DFT results

crystal & symmetry & case & method & remark & result \\
\hline
Pd5Ni(10-10) surface & P-3m1 & 9.6 Å film & DFT-r2SCAN & - & D(E) averaged from about 0.2 eV below to about 0.2 eV above E_F 1.046 states/eV per atom; spin polarization ratio near the Fermi energy -59.28 %; largest single-site spin moment (m_max) 1.235 μB \\
Pt3In2(0001) surface & P63/mmc & 6.9 Å film & DFT-PBEsol & doubtful & D(E) averaged from about 0.2 eV below to about 0.2 eV above E_F 0.429 states/eV per atom \\